Computed values

amorphous InGaZnO4 (a-InGaZnO4), In atom (bonded to 5 O and 1 H; to 5 O without the defect; 1.98 Å from the defect) at interstitial H (charge -1; as H on metal; nearest metals In at 1.9 Å, In at 2.0 Å, Ga at 3.2 Å, Ga at 3.3 Å and Ga at 3.4 Å); LAK on r2SCAN geometries (remark: such values missed their lab check, which had only other elements; a learned potential made the glass; usually not the lowest form at this charge; includes a lasting rearrangement of the glass); ¹¹⁵In quadrupolar coupling constant C_Q 241 MHz
the reaction C2H5* + O* → CH3CH* + OH* on W(110); harmonic transition-state theory on rev-vdW-DF2 (remark: this method missed its lab check on barriers); lg(k_f/s⁻¹) at 200 °C, site-normalised, unit coverages -0.2; lg(k_f/s⁻¹) at 300 °C, site-normalised, unit coverages 2.1; lg(k_f/s⁻¹) at 400 °C, site-normalised, unit coverages 3.8; common logarithm of the rate constant of the back reaction in s⁻¹ per site, at 300 °C and unit coverages 8.9
Si2N2O [Cmc21], vacancy of Si, charge -1, spin 1/2, about C1 symmetry, nucleus: O with 2 Si at 1.63 to 1.81 Å, 3.05 Å from the atom with the most spin; HSE06 (remark: this charge is never the stable one); isotropic part of the ¹⁷O hyperfine tensor -6.59 MHz; ¹⁷O dipolar hyperfine coupling T (A∥ = a_iso + 2T) -2.12 MHz; ¹⁷O nuclear quadrupole coupling e²Qq/h -6.17 MHz; asymmetry parameter η 0.47; spin density integrated over the atom's Voronoi cell 0.012 electrons; integrated s spin density inside the atomic PAW sphere 0.001 electrons
one In atom on suspended single-layer 1H-MoTe2 with two vertically aligned Te vacancies, one per face, initial adsorption site, periodic layer of 61 atoms per supercell; HSE06+rVV10 on r2SCAN+rVV10 geometries; energy of the highest occupied state referenced to the atom-side vacuum level -5.05 eV; lowest unoccupied level relative to vacuum on the atom side -3.99 eV
Hf(OiPr)4 adsorbed on bare TiN(100), adsorbed without dissociation, 0.56/nm²; vdW-DF2 (remark: the same calculation in r2SCAN+rVV10 missed its lab check; counts from the monomer, though the vapour can be largely dimers); adsorption energy E_ads (negative = exothermic) -2.89 eV
Ir3Lu5 [P6_3/mcm, hexagonal], r²SCAN geometry; r2SCAN + SOC; average Fermi velocity 3.03 ×10⁵ m/s
rock-salt MgO with 2 Ca for Mg in 16 formula units, one quasi-random cell, stress-free; HSE06 on r2SCAN+rVV10 geometries (remark: not checked against measurements); energy relative to 0.875 rock-salt MgO + 0.125 rock-salt CaO 106.6 meV per formula unit
4H-CSi [P6_3mc, hexagonal], P-N pair (PSi–NC), most favourable atomic arrangement for each defect charge; r²SCAN (remark: the pair may not be bound; not checked against measurements); lowest diagonal component of the elastic dipole tensor in its principal axes, for charge state +2 and a Fermi level at the valence band edge (positive if it swells the crystal) -12.5 eV; elastic dipole tensor, middle principal component, q = +2, E_F at VBM, positive if the defect expands the lattice -3.2 eV; highest principal component of the elastic dipole tensor, P_max (charge state +2, Fermi level at the valence band maximum, positive for expansion of the host) -3.2 eV
amorphous SiCN:H with a hydrogen content of 39 at.% (simulation cell Si36N22C28H54), reaction Si-CH3 + NH3 → Si-NH2 + CH4 of one molecule with one Si-CH3 bond, reaction product from one 1.86 Å bond picked for low TS energy, with 2 N and 2 C on the attacked Si and 3 H and 1 Si on the leaving C, whose other bonds made 110°, 111° and 112° with the reacting bond; r2SCAN+rVV10 (remark: the glass is a bond-switching model); distance between the attacked Si and the N of the molecule 1.71 angstrom
CaF2 [Fm-3m], interstitial Ta; r2SCAN with HSE06 band edges (remark: a lower state may be missing; spin-orbit coupling matters here, and is left out; less sure for a partly filled d or f shell; an unsure finite-size correction; the host's gap may be too narrow); (4+/3+) CTL above the VBM 3.32 eV; (4+/3+) CTL below the CBM 6.12 eV; (3+/2+) CTL above the VBM 5.71 eV; (3+/2+) CTL below the CBM 3.74 eV; (2+/1+) CTL above the VBM 6.61 eV; (2+/1+) CTL below the CBM 2.83 eV
MoHF4 adsorbed on Mo(110); r2SCAN+rVV10//rev-vdW-DF2 (remark: the same calculation in rev-vdW-DF2 missed its lab check; some starts fell apart, so it may be short-lived); formation energy (reference species: Mo(s), HF(g), H2(g)) -4.67 eV
Be + Ca system (two neutral atoms in free space), lowest-energy state found, zero impact parameter, as a function of c.m. collision energy; scalar-relativistic Hartree-Fock (remark: not checked against measurements); distance of closest approach at 1000 eV 0.2802 angstrom; distance of closest approach at 3000 eV 0.1561 angstrom
monoclinic hafnium oxide [P2_1/c], technetium-on-hafnium substitution, net spin 3 μB at charge 0 and 2 μB at charge -1; HISS (remark: such values missed their lab check); E_rel (q = 0, from the q = -1 geometry) 0.94 eV; S (q = 0, from the q = -1 geometry) 16; effective phonon frequency ħΩ for charge state 0 in the 0/-1 configuration coordinate diagram 52 meV; E_rel (q = -1, from the q = 0 geometry) 0.94 eV; S (q = -1, from the q = 0 geometry) 16; effective phonon frequency ħΩ for charge state -1 in the 0/-1 configuration coordinate diagram 51 meV
Si–O scission (cluster: Si(OSiH3)2(CH3)-OSiH3, model for: low-k OSG, etchant: aq. OH⁻), 3 additional explicit H₂O, etchant at 1 mol L⁻¹, associative reaction path; LC-ωPBE-D3(BJ)/SMD//B3LYP-D4 (remark: this method missed its lab check); Gibbs free energy of association of the separated reactants into the reactant complex at 25 °C 46.9 kJ mol⁻¹; ΔG_TS1 relative to the sum of the isolated reactants (Si–O bond making, T = 25 °C) 65.9 kJ mol⁻¹; ΔG of the adduct intermediate with respect to the separate reactants at 25 °C 32.5 kJ mol⁻¹; ΔG_TS2 relative to the free reactants (Si-O breaking, T = 25 °C) 48.8 kJ mol⁻¹; Gibbs free energy of the product complex relative to the separated reactants at 25 °C -0.2 kJ mol⁻¹
Si(100)-(2×1), with one NH2 and one H on each dimer, and every NH2 on the same side of the row, band of the Si-N stretch of NH2 bonded to Si (mixed with the motion of the slab's own bonds; 3 modes per cell) at the reacting site before the step N-H* + MoO2Cl2 → N-MoO2Cl* + HCl, 1.2 nm² cell; PBEsol; average bond length for the stretching mode 1.751 angstrom
gaseous MoOS⁻, quartet, anion of: oxosulfidomolybdenum; B2GP-PLYP-D3(BJ)//ωB97X-D3(BJ) (remark: the doublet is spin-contaminated, so the true gap may differ much); doublet-state electronic energy with respect to the quartet state 0.45 eV